Crystal & Space group & System & Theory & Result \\
\hline
Ga$_{4}$Al$_{3}$Sb$_{7}$ & #8 & neutral Sb$_{\mathrm{Ga}}$ (site 4 of 4), cell size N$_{atoms}$ = 42 & PBE0 & calculated ε(lowest unoccupied) − ε(highest occupied) 1.292 eV \\
hcp thallium metal & - & Pb$_{\mathrm{Tl}}$, doped at 1 in 36, biaxially strained by -1% in the (0001) plane & SevenNet-0 (machine-learned potential) & substitution energy E$_{sub}$ -0.1 eV \\